When a surface Zn atom (bonded to 3 O, and to Cl of the adsorbate; 1.5 Å below the adsorbate-free surface's top heavy atom) beside intact adsorbed Cl2 on clean amorphous InGaZnO4 (adsorbed at an areal density of 0.86/nm²) is calculated with PBEsol ΔSCF on r²SCAN+rVV10 geometries (remark: its lab check passed, but had no case like this; one small patch, and a learned potential made the glass; partly dissociated, with a bond stretched by over 18%; at best metastable, as a reacted form is lower), the core-level Zn 2p3/2 binding-energy shift (relative to the substrate's own line) is 0.35 eV.